* bare (110)-oriented NiAl surface, recoil ejection of Ni from the surface, Ni kicked along the outward surface normal with 6.227 eV, bonded by 4 Ni-Ni and 6 Ni-Al bonds, 0.17 Å beneath the topmost atom, 0.92 nm² supercell, T = 0 K, single trajectory: r2SCAN molecular dynamics outward z-displacement of Ni at time 13.19 fs 0.58 Å, outward z-displacement of Ni at time 24.08 fs 1.03 Å, outward z-displacement of Ni at time 38.38 fs 1.56 Å, outward z-displacement of Ni at time 51.74 fs 2.01 Å, outward z-displacement of Ni at time 71.09 fs 2.54 Å, outward z-displacement of Ni at time 94.34 fs 3.01 Å